First-principles data

O-on-As defect near the interface of Al2O3 on an As-terminated In0.5Ga0.5As(001) substrate, 9.4 Å into the In0.5Ga0.5As from interface 2, the lower As-terminated (001) face of In0.5Ga0.5As against Al2O3, at a site bonded to 2 Ga + 2 In by hybrid DFT (HSE06) (remark: one site in one model) => net spin magnetic moment in charge state 0 1 μ_B, nearest-neighbor distance of the O atom, to Ga, charge state 0 1.916 angstrom, IAO partial charge on O (charge state 0) -0.77 e, max. Hirshfeld spin per atom (Ga, q = 0) 0.34 μ_B
regular Si atom (as a self-trapping site) near the interface of SiO2 on Si(001) (model 4), 2.9 Å from interface 1 in a-SiO2, coordinated by 4 O by hybrid DFT (HSE06) (remark: one site in one model) => net spin magnetic moment in charge state 0 0.00 μ_B
N_O with added H near the a-Al2O3/a-InGaZn4O7 interface, 0.3 Å from interface 1 on the amorphous Al2O3 side by hybrid DFT (HSE06) (remark: one site in one model) => net spin magnetic moment in charge state -2 0.00 μ_B
interstitial oxygen near the interfaces of SiO2 on the polar basal faces of 4H-SiC, 0.3 Å into the 4H-SiC from interface 1 (4H-SiC Si face (0001) against SiO2), q=0 bonding 1 C + 1 Si, q=-2 bonding 4 Si by hybrid DFT (HSE06) (remark: one site in one model; its depth differs with its charge) => net spin magnetic moment in charge state -2 0.00 μ_B, nearest-neighbor distance of the O atom, to Si, charge state -2 1.766 angstrom, IAO partial charge on O (charge state -2) -0.91 e
a Si dangling bond (backed by two Si and one O) with As in place of the Si near the interface of SiO2 on Si0.75Ge0.25(001) strained to Si, 0.8 Å into the Si0.75Ge0.25 from interface 2 by hybrid DFT (HSE06) (remark: one site in one model) => net spin magnetic moment in charge state 0 0.00 μ_B, nearest-neighbor distance of the As atom, to O, charge state 0 1.811 angstrom, IAO partial charge on As (charge state 0) 0.39 e